r2SCAN+SOC predicts that the (110) surface of HfTiGe2Si2 [F222] (6.5 Å film) has an electronic density of states near the Fermi level (within about 0.2 eV) of 0.429 states/eV per atom.
r2SCAN+rVV10 gives a sheet of TaMo2S5Se [Cm] (2 layers) an electronic density of states near the Fermi level (within about 0.2 eV) of 0.334 states/eV per atom.
r2SCAN gives the (010) CoNiSi2 surface [Pmn2_1] (5.2 Å thick film) an electronic density of states near the Fermi level (within about 0.2 eV) of 0.855 states/eV per atom.
PBE predicts that the (111) surface of PdMg3 [Pm-3m] (9.6 Å film) (remark: doubtful) has an electronic density of states near the Fermi level (within about 0.2 eV) of 0.464 states/eV per atom.
optB88-vdW predicts that an atomically thin sheet of HfTaSe4 [P2/m] (number of layers: 3) has an electronic density of states near the Fermi level (within about 0.2 eV) of 0.382 states/eV per atom.
revPBE predicts that the (11-20) RuIr surface [R-3m] (6.8 Å thick film) has an electronic density of states near the Fermi level (within about 0.2 eV) of 1.398 states/eV per atom.
r2SCAN predicts that a thin film exposing the (001) face of ordered PtGe0.5Si0.5 (thickness t ≈ 11 Å (ordered-cell indices)) has an electronic density of states near the Fermi level (within about 0.2 eV) of 0.354 states/eV per atom.
LDA gives the (001) rutile VO2 surface (5.6 Å thick film) an electronic density of states near the Fermi level (within about 0.2 eV) of 0.540 states/eV per atom, a degree of spin polarisation around EF of 78.10 % and a maximum spin magnetic moment on a single atom of 1.058 μ_B.
AM05 gives the (11-20) surface of RhCo [R-3m] (4.0 Å film) an electronic density of states near the Fermi level (within about 0.2 eV) of 1.800 states/eV per atom, a degree of spin polarisation around EF of -30.23 % and a maximum spin magnetic moment on a single atom of 2.064 μ_B.
PBEsol gives a thin film exposing the (110) face of ordered Sc0.5In0.5N (parent-cubic {100} orientation, thickness of about 9 Å, with replacement of the outermost scandium by gallium) (remark: doubtful) an electronic density of states near the Fermi level (within about 0.2 eV) of 0.074 states/eV per atom.
revPBE predicts that the (100) IrNiGe2 surface [Pmn2_1] (5.4 Å thick film) has an electronic density of states near the Fermi level (within about 0.2 eV) of 0.501 states/eV per atom.
vdW-DF2 predicts that the (001) TiGeSi surface [C2/c] (8.6 Å thick film) has an electronic density of states near the Fermi level (within about 0.2 eV) of 0.802 states/eV per atom.
LDA gives Pt2Mo-type VNi2 an electronic density of states near the Fermi level (within about 0.2 eV) of 0.807 states/eV per atom and a mean magnitude of the group velocity on the Fermi surface of 3.661 10⁵ m/s.
PBEsol+D3(BJ) predicts that the (11-20) Mg4AlSb surface [R-3m] (7.0 Å thick film) has an electronic density of states near the Fermi level (within about 0.2 eV) of 0.454 states/eV per atom.
PBEsol gives the (100) RuNi2Al3 surface [Cmmm] (4.0 Å thick film) an electronic density of states near the Fermi level (within about 0.2 eV) of 0.737 states/eV per atom.
LDA predicts that the (010) NbW surface [Cmmm] (9.0 Å thick film) has an electronic density of states near the Fermi level (within about 0.2 eV) of 0.867 states/eV per atom.